Simulation summary

DFT (r2SCAN) predicts that the (210) facet of orthorhombic Zn2GeO4 (space group Pnma) has a specific surface energy of 0.76 J/m^2. r2SCAN+rVV10 gives the (001) facet of orthorhombic PbIn2Te4 (space group Cccm) a specific surface energy of 0.31 J/m^2. DFT (r2SCAN) gives the (131) facet of orthorhombic Nd2Rh4Sn3 (space group Cmce) a specific surface energy of 1.25 J/m^2. r2SCAN+U predicts that the (010) facet of orthorhombic MnAlSbO5 (space group Pbam) (remark: may be polar) has a specific surface energy of 0.72 J/m^2. DFT (r2SCAN) predicts that the (100) facet of orthorhombic TaNiB2 (space group Pnma) (spin-unpolarized) has a specific surface energy of 3.19 J/m^2. DFT (r2SCAN) gives the (111) facet of pyrochlore Y2Ru2O7 (remark: may be polar) a specific surface energy of 1.30 J/m^2. DFT (r2SCAN) predicts that the (211) surface of Ca2Ru2O7 (space group Fd-3m) (remark: may be polar) has a specific surface energy of 1.48 J/m^2. DFT (r2SCAN) gives the (103) surface of MgBeS2 (space group I-42d) a specific surface energy of 0.75 J/m^2. r2SCAN+rVV10 predicts that the (111) facet of cubic LiBi (space group Fm-3m) has a specific surface energy of 0.42 J/m^2. DFT (r2SCAN) gives the (001) facet of monoclinic BaSiP2 (space group C2/c) a specific surface energy of 0.66 J/m^2. DFT (r2SCAN) gives the (010) facet of triclinic ordered Hf0.875Ti0.125O2 (space group P1) a specific surface energy of 1.36 J/m^2. r2SCAN+rVV10 predicts that the (100) facet of orthorhombic Sc5Si2Sb2 (space group Cmce) has a specific surface energy of 0.88 J/m^2. DFT (r2SCAN) gives the (112) facet of tetragonal CdSiN2 (space group I-42d) (remark: may be polar) a specific surface energy of 2.28 J/m^2. DFT (r2SCAN) gives the (11-20) facet of LiNbO3-type MgTiO3 (space group R3c) a specific surface energy of 1.55 J/m^2. DFT (r2SCAN) predicts that the (0001) facet of rhombohedral Sc3CrO6 (space group R-3) has a specific surface energy of 1.60 J/m^2. DFT-PBEsol predicts that the (010) facet of marcasite-type NiSe2 (spin-unpolarized) has a specific surface energy of 0.33 J/m^2.